Calculated properties

1. CdGePSb (R3m): r2SCAN meta-GGA volume per atom 27.4 Å³ per atom